- BiCu2SbSe2S2(001) slab (Pmn21, #31): r2SCAN+D4 surface formation energy 0.29 J/m²
- Ca3Sn2O7(100) slab (Pnma, #62): r2SCAN meta-GGA surface formation energy 1.25 J/m²
- As15Te2S16Br15 (P1), (101) surface: r2SCAN+rVV10 surface formation energy 0.17 J/m²
- Li3Y7Ge2S8(010) slab (P1, #1): r2SCAN meta-GGA surface formation energy 0.69 J/m²
- 2H-gallium arsenide(10-10) slab: r2SCAN+rVV10 surface formation energy 0.74 J/m²; vs experiment: GaAs (zinc-blende, F-43m): surface energy 0.86 J/m² ((110) face)
- CuGaTeS(11-1) slab (Cc, #9): r2SCAN+rVV10 surface formation energy 0.59 J/m²
- VO[BO2F(OH)](011) slab (P-1, #2): r2SCAN+U+rVV10 surface formation energy 0.28 J/m²
- LiBO2 (P21/c), (10-4) surface: r2SCAN meta-GGA surface formation energy 0.33 J/m²
- Mn3Co4Ge6 (Cmm2), (110) surface: RPBE surface formation energy 1.16 J/m²
- BaSrSi4(111) slab (Pnma, #62): r2SCAN+rVV10 surface formation energy 0.71 J/m²
- Ni2IrPt (P4/mmm), (102) surface: r2SCAN meta-GGA surface formation energy 2.08 J/m²
- Pr3Sm2Ge3 (P4/m), (111) surface: r2SCAN meta-GGA surface formation energy 1.00 J/m²
- Ni3B (Pnma), (110) surface, no spin: r2SCAN meta-GGA surface formation energy 2.57 J/m²
- Zr2TiSi(310) slab (P42/n, #86): r2SCAN meta-GGA surface formation energy 1.89 J/m²
- Sc2O(01-12) slab (P-3m1, #164): r2SCAN+rVV10 surface formation energy 1.62 J/m²
- Zr8C5O4(30-2) slab (C2/m, #12): r2SCAN meta-GGA surface formation energy 1.46 J/m²
- KSc6Zr2N9 (Cmmm), (010) surface: r2SCAN meta-GGA (remark: may be polar) surface formation energy 1.13 J/m²
- chalcopyrite LiInTe2 (I-42d), (110) surface: r2SCAN+rVV10 surface formation energy 0.43 J/m²
- Hf5Si3(10-11) slab (P63/mcm, #193): r2SCAN meta-GGA surface formation energy 2.20 J/m²
- LuY2CuO6(012) slab (P-1, #2): r2SCAN meta-GGA surface formation energy 1.23 J/m²
- Hf4ReOs3 (Im-3m), (110) surface: r2SCAN+rVV10 surface formation energy 3.25 J/m²
- lanthanum sulfide chloride(331) slab (F-43m, #216): r2SCAN+rVV10 surface formation energy 0.58 J/m²
- Sc15VRu8OsPt7(10-11) slab (R3m, #160): DFT (PBEsol) surface formation energy 2.14 J/m²
- cadmium tin phosphide(0001) slab (R3m, #160): r2SCAN+rVV10 surface formation energy 0.56 J/m²
- Ti3Cr2Ge3(0001) slab (P63/mcm, #193): r2SCAN meta-GGA surface formation energy 1.54 J/m²
- Ca5La4Ge10(001) slab (Amm2, #38), different surface termination: r2SCAN meta-GGA surface formation energy 0.56 J/m²
- CdZn2Sn3N6 (I-4), (116) surface: r2SCAN+rVV10 (remark: may be polar) surface formation energy 2.11 J/m²
- LiNbO3-type PbZnO3(10-14) slab: r2SCAN meta-GGA (remark: may be polar) surface formation energy 1.20 J/m²
- Hf5Sb3As(10-10) slab (P63/mcm, #193): r2SCAN meta-GGA surface formation energy 1.17 J/m²
- TiAuGa2(111) slab (P4/mmm, #123): r2SCAN meta-GGA surface formation energy 1.26 J/m²
- Sr2InSb2F(100) slab (P42/mcm, #132): r2SCAN+rVV10 surface formation energy 0.57 J/m²
- Ir5Ge2B (I4/mcm), (112) surface: r2SCAN meta-GGA (remark: perhaps lowered by a distortion) surface formation energy 0.61 J/m²